First-principles data

compound  symmetry  system  functional  remark  ionization potential [eV]
MgCN2  R-3m  (01-12) face  r2SCAN+rVV10  -  5.7
SiTe  Cmc2_1  (010) face  r2SCAN+rVV10  -  4.8
ZnRb2Br4  P2_1/m  (10-1) face  r²SCAN  -  6.0
orthorhombic InS  Pnnm  (101) face  r2SCAN+rVV10  -  5.5
Sc2CO  P-6m2  (11-20) face  r²SCAN  -  2.9
delafossite ScAgO2  R-3m  (01-12) face  r²SCAN  -  5.4
In2BiO3F3  Pca2_1  (010) face  r²SCAN  -  6.9
MgBi2Te4  C2/m  (101) face  r2SCAN+rVV10  -  5.3
LiAsTeO6  P42nm  (100) surface  r²SCAN  -  8.7
Zn3BeS4  R3m  (11-20) surface  r²SCAN  -  6.4
NbVO5  Pnma  (010) surface  r2SCAN+rVV10  -  8.3
GeAs  C2/m  (100) face  r²SCAN  -  5.4
LiBiO2(OH)2  P21/c  (101) surface  r2SCAN+D4  -  6.3
Ho2S3  R-3c  (0001) face  r²SCAN  4f levels left out  7.7
SnHgAg2Se2S2  C2  (100) face  r2SCAN+rVV10  -  5.4
In2TlHgP4  I-42m  (100) face  r2SCAN+rVV10  -  5.3
Ba2ThTa2N6  I4/mmm  (001) surface  r²SCAN  -  2.2
VO2F  P2_12_12_1  (010) face  r2SCAN+rVV10  -  8.2
TiSi39C40  Cm  (010) face  r²SCAN  -  5.7
ordered In0.25Al0.75P  Pmc2_1  (230) face  r²SCAN  -  5.9
Tl2WO4  P-1  (01-1) surface  r2SCAN+rVV10  -  5.3
SrBr2  Pa-3  (111) face  r2SCAN+rVV10  -  7.3
PdCuCs2Cl5  P4/mmm  (101) face  r²SCAN  -  4.6
Ta2BaSe4  Pbcm  (110) face  r²SCAN  -  3.6